{"compound": "the gas-phase silylation SiF4 + SiHCl3 → SiCl3SiF3 + HF", "method": "transition-state theory with Eckart tunneling on CCSD(T)//ωB97X-D3(BJ)", "remark": "not checked against measurements", "log10 of the rate constant in cm³ molecule⁻¹ s⁻¹ (100 °C, high-pressure limit)": -60.2, "log10 of the rate constant in cm³ molecule⁻¹ s⁻¹ (200 °C, high-pressure limit)": -50.5, "log10 of the rate constant in cm³ molecule⁻¹ s⁻¹ (300 °C, high-pressure limit)": -44.1, "log10 of the rate constant in cm³ molecule⁻¹ s⁻¹ (400 °C, high-pressure limit)": -39.6}
{"compound": "reaction Rh(CH2CHCH2)(CO)2* → Rh(CO)2* + CH2CHCH2* on Al/Rh-terminated RhAl(110) precovered with 7.9 H per nm²", "system": "slab cell with a surface area of 1.01 nm²", "method": "r2SCAN+rVV10//rev-vdW-DF2", "remark": "the same calculation in rev-vdW-DF2 missed its lab check on clean surfaces' barriers; the surface itself rearranges; the layer rearranges into a higher form than its reference, and a lower one may exist", "activation barrier from the adsorbed reactant [eV]": 2.07, "energy of the transition state relative to the gas-phase reactant [eV]": -0.51, "energy of the transition state less that on the clean surface, both relative to the gas [eV]": 2.31}
{"compound": "bixbyite In2O3", "space_group": "Ia-3, #206", "system": "Zn_In defect, C2-symmetric In site, charge +3, 2 unpaired electrons", "method": "HSE06 (partly with r2SCAN force constants) + T-matrix", "remark": "not checked against measurements; the defect's scattering is probably a little low; a charged defect's resonance can depend on the cell's size; leaves out scattering by the defect's spin or reorientation; rough, as an atom is too loosely held to be harmonic", "lowest resonant phonon-scattering frequency (sharp or broad, from the scattering phase shifts) [THz]": 1.7}
{"compound": "MoN", "space_group": "Pnma", "system": "Na migration by the vacancy mechanism, on Mo's site, paired with a vacancy of Mo, axes b < c < a", "method": "optB86b-vdW on r2SCAN geometries", "remark": "not checked against measurements; the perfect host can distort, which makes this less sure; a structure wasn't relaxed in its final electronic state; activation energies built on it missed their lab check", "migration barrier (along [010]) [eV]": 2.83, "upper bound on the migration barrier (within the (100) plane) [eV]": 3.09, "upper bound on the migration barrier (in all three dimensions) [eV]": 3.48, "top of the highest hop in which the guest moves (above the lowest guest-vacancy pair) [eV]": 1.29}
{"compound": "In-Ga-O in the amorphous phase (In:Ga at. ratio 1:1)", "system": "O atom (bonded to 2 In and 1 Ga; 3.32 Å from the defect) at an O vacancy holding one H (charge +1; as H on metal; the missing O was bonded to 1 In and 2 Ga; nearest metals Ga at 1.6 Å, In at 2.1 Å, Ga at 2.1 Å, In at 3.5 Å and Ga at 3.7 Å)", "method": "r2SCAN", "remark": "not checked against measurements; a learned potential made the glass; without the cell's charged background, about 0.2 eV higher per unit of positive charge; with the core hole its sign may differ", "initial-state O 1s binding-energy shift (relative to its element's mean in the defect-free film) [eV]": 0.14, "initial-state O 1s binding-energy shift (relative to the same atom without the defect) [eV]": 0.01}
{"compound": "NH(ads) → H(ads) + N(ads) on Ir(211) at 9.1 nm⁻² NH precoverage", "system": "slab cell with a surface area of 1.09 nm²", "method": "RPBE//rev-vdW-DF2", "remark": "the barrier may be too high, as the path starts above the reactants' lowest state; the layer rearranges into a higher form than its reference, and a lower one may exist", "activation barrier from the adsorbed reactant [eV]": 1.31, "energy of the transition state less that on the clean surface, both relative to the gas [eV]": 1.37}
{"compound": "gaseous WOCl4(NCMe)", "system": "name: (acetonitrile)tetrachlorooxotungsten", "method": "G0W0@ωB97X-D3(BJ)//ωB97X-D3(BJ)", "remark": "not checked against measurements", "binding energy of occupied level 13 (counted from the highest, with levels of like energy grouped) [eV]": 17.0, "binding energy of occupied level 14 (counted from the highest, with levels of like energy grouped) [eV]": 17.3, "binding energy of occupied level 15 (counted from the highest, with levels of like energy grouped) [eV]": 18.7, "binding energy of occupied level 16 (counted from the highest, with levels of like energy grouped) [eV]": 24.4, "binding energy of occupied level 17 (counted from the highest, with levels of like energy grouped) [eV]": 25.1, "binding energy of occupied level 18 (counted from the highest, with levels of like energy grouped) [eV]": 26.1}
{"compound": "a-Al2SiO5", "system": "reaction Si-O + H2 → Si-H + H-O of one molecule with one Si-O bond, single site picked for low TS energy, d(Si–O) = 1.57 Å, attacked Si coordination 4 O, leaving O coordination 1 Si + 1 Al, ∠Si–O–Al = 121°", "method": "PBE0-D3(BJ) on r2SCAN+rVV10 geometries", "remark": "not checked against measurements; a learned potential made the glass; the search is unsure in glasses with a metal", "energy of the molecule beside the bond before it reacts (relative to the free gas and the empty glass) [eV]": 0.07}
{"compound": "HfF4 (100)", "system": "reaction Hf(CH3CN)2* + 4 F* → Hf vacancy + HfF4(CH3CN)2(g) at a top Hf atom (originally bonded to 6 F), 1.52 nm² slab cell", "method": "ωB97M-V//r2SCAN+rVV10", "remark": "not checked against measurements; a state may be metastable", "desorption energy of the etch product [eV]": 5.11}
{"compound": "bromellite (BeO)", "system": "migration of the copper interstitial, path: the lowest for long-range travel within one plane, charge 0", "method": "PBEsol", "remark": "a rival form or path lies close; the supercell may bias an open shell's anisotropy; not checked against measurements", "slope of the migration barrier with tensile biaxial strain in the (001) plane [meV/%]": 25, "slope of the migration barrier with tensile strain under uniaxial stress along [100] (minimum over orientations) [meV/%]": 5, "slope of the migration barrier with tensile strain under uniaxial stress along [100] (maximum over orientations) [meV/%]": 11}
{"compound": "gaseous Hf(OMe)4(PMe3)", "system": "name: tetramethoxo(trimethylphosphine)hafnium", "method": "ωB97M-V//ωB97X-D3(BJ)", "remark": "not checked against measurements", "vertical ionization energy [eV]": 8.60, "adiabatic ionization energy [eV]": 7.39}
{"compound": "one Cs atom on free-standing monolayer GaSe with one Se vacancy in the upper face", "method": "rev-vdW-DF2 on r2SCAN+rVV10 geometries", "remark": "the same calculation in r2SCAN+rVV10 missed its lab check", "binding energy (at its deepest site, against the free atom, positive if bound) [eV]": 2.28, "energy relative to an adatom on the pristine sheet (at its deepest site) [eV]": -0.82}
{"compound": "Mo3Si", "space_group": "Pm-3n, #223", "system": "osmium diffusion via vacancies, substitutional on the Mo site, paired with a Mo vacancy, chemical potentials limited by the elemental phases or spontaneous vacancy formation, competing compounds neglected", "method": "RPBE on r2SCAN geometries", "remark": "the same calculation in r2SCAN missed its lab check; an upper bound; diffusion in real samples may be far faster", "activation energy of diffusion with equilibrium vacancies (Mo-rich) [eV]": 4.36, "activation energy of diffusion with equilibrium vacancies (Si-rich) [eV]": 3.95}
{"compound": "rutile SnO2", "system": "Os_Sn defect, charge +3, spin 1/2, about D2h symmetry, nucleus: Os with 6 O at 1.85 to 1.89 Å, part of the defect and with the most spin", "method": "HSE06", "remark": "transition-metal guests' couplings missed their lab check; the orbital term is left out, and may be large; the isotropic part lacks core polarization; in a test radical the isotropic part was over 25% off the all-electron value", "axial ¹⁸⁹Os hyperfine coupling b (A∥ = a + 2b) [MHz]": -75.4}
{"compound": "Al(CH3)2Cl adsorbed on Al-terminated θ-CuAl2(001) precovered with 2.2 Me-amd per nm²", "system": "1.83 nm² cell, Me-amd: N,N'-dimethylacetamidinate", "method": "RPBE//rev-vdW-DF2", "remark": "the same calculation in rev-vdW-DF2 missed its lab check on clean surfaces; the layer rearranges into a lower form than its reference; the clean surface's cell may differ in width", "change in adsorption energy from the clean surface (positive if weaker) [eV]": 0.61}
{"compound": "gaseous AlCl2(StBu)", "system": "name: (tert-butanethiolato)dichloroaluminium", "method": "CCSD(T)//ωB97X-D3(BJ)", "remark": "not checked against measurements", "vertical ionization energy [eV]": 9.54, "adiabatic ionization energy [eV]": 9.02, "adiabatic electron affinity [eV]": 1.05, "anion vertical detachment energy [eV]": 2.21}